Computed values

intermetallic Mg2AlSn (I4/mmm) / SCAN+rVV10 / computed band gap: 0.0 eV
AlBN2 (Pmn2_1) / LDA / atomic volume: 8 Å3/atom
intermetallic LaNiCuGa (R3m), +1.5% uniaxial strain along [1-100] / HSE03 / atomic volume: 19 Å3/atom
HfSi2C3 (Imm2) / LAK / computed lowest direct band-gap energy E_dir: 0.988 eV
strontium tin oxide (SrSnO3) (R-3c) / PBEsol / computed band gap: 1.9 eV [measured: SrSnO3 (perovskite, Pnma): optical gap 4.06 eV]
intermetallic Fe4Co5 (I4/mmm), on the lattice of Fe4Pd5 / HSE06 (remark: doubtful: it relaxed to a cell whose proportions differ from the given one's by over 8%) / computed band gap: 0.0 eV
cesium rubidium mercury telluride (CsRbHgTe) (I-4m2) / PBEsol / computed band gap: 1.8 eV
tantalum titanium silicide (TaTiSi) (Fmmm), on the lattice of HfTiSi / PBEsol / DOS near E_F (about ±0.2 eV): 0.720 states/eV per atom / Drude ħω_p (rms average over x, y and z): 3.420 eV / orientation-averaged ρλ product: 14.40 10⁻¹⁶ Ω m²
ordered Cs2PtSTe0.5Se0.5 (Cm), at 6 GPa / PBEsol / lowest zone-center optical phonon frequency (negative if imaginary): 37.19 cm⁻¹
HfZr3C2As2 (P3m1) / PBEsol / K_0: 174 GPa
intermetallic Y5Mg (P-6m2), on the lattice of Ca5Mg / HSE06 / DOS near E_F (about ±0.2 eV): 1.546 states/eV per atom
CdI2-type HfS2, -4.5% uniaxial strain along [11-20], other dimensions held / QSGW / computed lowest direct band-gap energy E_dir: 2.764 eV
ScGe2SbSe4S (Cm) / HSE06 / atomic volume: 25 Å3/atom
intermetallic Ba8NiPt3 (R-3m) / HISS / computed band gap: 0.0 eV
intermetallic Ta7Mo (Cmmm), -1.6% biaxial strain in the (010) plane / PET-OMat-S (machine-learned potential) / lowest zone-center optical phonon frequency (negative if imaginary): 88.73 cm⁻¹
YSAt (P2_1/m) / HSE03 / computed band gap: 3.2 eV
Mg4ZnSe5 (R-3m) / PBEsol / atomic volume: 20 Å3/atom
tantalum iridium silicide (TaIrSi) (F-43m) / r2SCAN / E_f: -0.8 eV atom⁻¹
scandium molybdenum nitride (ScMoN3) (Ama2), +3% biaxial strain in the (100) plane / HSE06 / length of lattice vector a: 3.499 Å / cell length b: 14.71 Å / unit cell dimension c: 5.223 Å / calculated density: 4.518 g cm⁻³ / mean nearest-neighbour (NN) spacing: 1.896 Å / d_min(N–first shell): 1.766 Å
Sc4OSe3 (Cmmm) / r2SCAN+D3(BJ) (remark: doubtful: the average over energy may be far from the value at the Fermi level itself, and can even change the other way) / DOS near E_F (about ±0.2 eV): 0.401 states/eV per atom
CaLaAlGaSi2 (C2/m) / HSE06 / computed band gap: 0.0 eV
intermetallic Y2Sc (Cmcm), on the lattice of La2Sc / r2SCAN / DOS near E_F (about ±0.4 eV): 1.794 states/eV per atom / Drude ħω_p (rms average over x, y and z): 2.915 eV / orientation-averaged ρλ product: 13.08 10⁻¹⁶ Ω m²
KScIn2I5Cl (P1) / r2SCAN (remark: doubtful) / directional harmonic mean hole mass ⟨1/m_h*⟩⁻¹: 2.462 m_0
palladium boride (PdB) (Cmcm) / r2SCAN / DOS near E_F (about ±0.2 eV): 0.357 states/eV per atom / ⟨v_F⟩: 5.634 10⁵ m/s